{"formula": "junction between Ge0.15625Si0.84375 and Ge0.40625Si0.59375, strained to Si (001)", "xc": "HSE06 + spin-orbit coupling", "CBM of the second layer relative to the first layer [eV]": 0.094, "VBM of the first layer relative to the second layer [eV]": -0.264, "calculated energy gap of the first layer [eV]": 1.001, "calculated energy gap of the second layer [eV]": 0.831}
{"formula": "AlInP2(100) [zincblende (110)]/Ba2ZnAs2(010) junction", "xc": "r2SCAN+rVV10 with HSE06 band edges", "VBM of the film relative to the substrate [eV]": -0.63, "CBM of the film relative to the substrate [eV]": 0.44}
{"formula": "Fm-3m Co2MnSi(111) on P63/mmc InSe(0001)", "xc": "r2SCAN+rVV10 with HSE06 band edges", "remark": "this method failed a lab check: a barrier's change between two metals on one substrate", "Schottky barrier Φ_n [eV]": 0.77, "Schottky barrier Φ_p [eV]": 0.35}
{"formula": "monolayer InSe on Ti(11-20)", "xc": "r2SCAN+rVV10 with HSE06 band edges", "remark": "the sheet didn't stay whole; this method failed a lab check: a barrier's change between two contacts, against spectra", "Schottky barrier Φ_n [eV]": 0.99, "Schottky barrier Φ_p [eV]": 1.422}
{"formula": "CdI2/GaSe van der Waals heterostructure", "xc": "HSE06 with r2SCAN's spin-orbit shift", "calculated energy gap of the bottom layer [eV]": 2.983, "calculated energy gap of the top layer [eV]": 3.116}
{"formula": "TiSi2(001) (Cmcm)/HgCdO2(11-1) stack", "xc": "r2SCAN+rVV10", "remark": "this method failed a lab check: work of separation", "work of separation per unit area [J/m2]": 2.21}
{"formula": "film of PtSc on ZrO2", "xc": "r2SCAN with HSE06 band edges", "remark": "a learned potential made the glass; doubtful", "Schottky barrier Φ_p [eV]": 4.233}
{"formula": "Ti2O3(01-12)/Ta2O5(100)", "xc": "r2SCAN+rVV10 with HSE06 band edges", "remark": "this method failed a lab check: a barrier's change between two metals on one substrate", "Schottky barrier Φ_n [eV]": 0.35, "Schottky barrier Φ_p [eV]": 4.33}
{"formula": "Sn in place of Ga at the interface of Pt(311) on GaN(10-10)", "case": "2.02×10¹⁴ per cm²", "xc": "HSE06", "remark": "a lone dopant may differ; an idealized interface; the same calculation in r2SCAN failed its lab check on Si and Ge", "ΔΦ_Bn (doped − undoped) [eV]": -0.28}
{"formula": "Re(10-10)/Ca2Si(001)", "xc": "r2SCAN+rVV10 with HSE06 band edges", "remark": "this method failed a lab check: a barrier's change between two metals on one substrate", "Schottky barrier Φ_n [eV]": 0.62, "Schottky barrier Φ_p [eV]": 0.06}
{"formula": "GdTaO4(010)/HfSiO4(110) stack", "xc": "r2SCAN+rVV10", "work of separation per unit area [J/m2]": 1.26, "shortest interatomic distance across the interface [Å]": 2.05, "interface dipole [eV]": -0.47}
{"formula": "NbPd3 contact on β-Ga2O3(001)", "xc": "r²SCAN", "specific interface energy γ_i [J/m2]": 1.61}
{"formula": "film of crystalline Ru3Ir on HfO2, with 4.5 O/nm² at the interface", "xc": "r²SCAN", "remark": "a learned potential made the glass; this method failed its lab check", "EWF [eV]": 5.118}
{"formula": "Fm-3m Na2O(110) on P21/c Sr2B2O5(001)", "xc": "r2SCAN+rVV10", "work of separation per unit area [J/m2]": 1.57, "shortest interatomic distance across the interface [Å]": 2.23, "interface dipole [eV]": -0.17}
{"formula": "LuS(100)/Lu2WO6(100)", "xc": "r2SCAN+rVV10 with HSE06 band edges", "remark": "this method failed a lab check: a barrier's change between two metals on one substrate", "Schottky barrier Φ_n [eV]": 0.42, "Schottky barrier Φ_p [eV]": 4.32}
{"formula": "Ti(0001) on an AlF3(10−10) substrate", "xc": "r2SCAN+rVV10", "remark": "the interface didn't stay intact", "interfacial distance [Å]": 1.25}